r²SCAN predicts that Sc2(SeO3)3 (P63/m, #176) has a strongest infrared line wavenumber of 673 cm⁻¹, a highest infrared intensity among the vibrational modes of 3108 km/mol, a sum of infrared (IR) band intensities of 11890 km/mol and a highest LO frequency of the IR-active modes of 945 cm⁻¹. r²SCAN gives LiMgAsO4 (Pnma) a strongest infrared line wavenumber of 777 cm⁻¹, a highest infrared intensity among the vibrational modes of 483 km/mol, a sum of infrared (IR) band intensities of 3514 km/mol and a highest LO frequency of the IR-active modes of 922 cm⁻¹. r²SCAN predicts that K2Se2O7 (C2/c) has a strongest infrared line wavenumber of 929 cm⁻¹, a highest infrared intensity among the vibrational modes of 711 km/mol, a sum of infrared (IR) band intensities of 3424 km/mol and a highest LO frequency of the IR-active modes of 992 cm⁻¹. r²SCAN gives Rb2MoO4 (C2/m) a strongest infrared line wavenumber of 832 cm⁻¹, a highest infrared intensity among the vibrational modes of 755 km/mol, a sum of infrared (IR) band intensities of 2584 km/mol and a highest LO frequency of the IR-active modes of 907 cm⁻¹. r²SCAN+U and HSE06 predicts that GaCrWO6 (P42nm, #102) has a strongest infrared line wavenumber of 571 cm⁻¹, a highest infrared intensity among the vibrational modes of 3060 km/mol, a sum of infrared (IR) band intensities of 11842 km/mol and a highest LO frequency of the IR-active modes of 853 cm⁻¹. r²SCAN+rVV10 and r²SCAN predicts that K2SeBr6 (P4/mnc) has a strongest infrared line wavenumber of 216 cm⁻¹, a highest infrared intensity among the vibrational modes of 757 km/mol, a sum of infrared (IR) band intensities of 1396 km/mol and a highest LO frequency of the IR-active modes of 252 cm⁻¹. r²SCAN+U and HSE06 gives double perovskite Ca2CoTeO6 a strongest infrared line wavenumber of 420 cm⁻¹, a highest infrared intensity among the vibrational modes of 1049 km/mol, a sum of infrared (IR) band intensities of 6729 km/mol and a highest LO frequency of the IR-active modes of 738 cm⁻¹. r²SCAN gives MgZrO3 (R3c, #161) a strongest infrared line wavenumber of 401 cm⁻¹, a highest infrared intensity among the vibrational modes of 1038 km/mol, a sum of infrared (IR) band intensities of 5338 km/mol and a highest LO frequency of the IR-active modes of 757 cm⁻¹. r²SCAN gives LaBiO3 (C2/c, #15) a strongest infrared line wavenumber of 367 cm⁻¹, a highest infrared intensity among the vibrational modes of 611 km/mol, a sum of infrared (IR) band intensities of 4138 km/mol and a highest LO frequency of the IR-active modes of 602 cm⁻¹. r²SCAN+rVV10 and r²SCAN predicts that WMoSe4 (P-3m1) has a strongest infrared line wavenumber of 287 cm⁻¹, a highest infrared intensity among the vibrational modes of 85.6 km/mol, a sum of infrared (IR) band intensities of 125 km/mol and a highest LO frequency of the IR-active modes of 355 cm⁻¹. r²SCAN and HSE06 gives GaRuSbO6 (P42nm, #102) a strongest infrared line wavenumber of 482 cm⁻¹, a highest infrared intensity among the vibrational modes of 2697 km/mol, a sum of infrared (IR) band intensities of 8926 km/mol and a highest LO frequency of the IR-active modes of 783 cm⁻¹. r²SCAN and HSE06 predicts that Ba2AlRuO6 (Fm-3m) has a strongest infrared line wavenumber of 272 cm⁻¹, a highest infrared intensity among the vibrational modes of 10074 km/mol, a sum of infrared (IR) band intensities of 13008 km/mol and a highest LO frequency of the IR-active modes of 675 cm⁻¹. r²SCAN+rVV10 and r²SCAN predicts that Sr3Sc2Bi4 (C2/m, #12) has a strongest infrared line wavenumber of 182 cm⁻¹, a highest infrared intensity among the vibrational modes of 284 km/mol, a sum of infrared (IR) band intensities of 1844 km/mol and a highest LO frequency of the IR-active modes of 243 cm⁻¹. r²SCAN+rVV10 and r²SCAN gives CsPrS2 (R-3m, #166) a strongest infrared line wavenumber of 163 cm⁻¹, a highest infrared intensity among the vibrational modes of 1249 km/mol, a sum of infrared (IR) band intensities of 1583 km/mol and a highest LO frequency of the IR-active modes of 280 cm⁻¹. r²SCAN predicts that La3AgSnS7 (P63) has a strongest infrared line wavenumber of 201 cm⁻¹, a highest infrared intensity among the vibrational modes of 1324 km/mol, a sum of infrared (IR) band intensities of 5142 km/mol and a highest LO frequency of the IR-active modes of 400 cm⁻¹. r²SCAN gives Zn3Al2Se6 (R3) a strongest infrared line wavenumber of 339 cm⁻¹, a highest infrared intensity among the vibrational modes of 1080 km/mol, a sum of infrared (IR) band intensities of 2772 km/mol and a highest LO frequency of the IR-active modes of 382 cm⁻¹.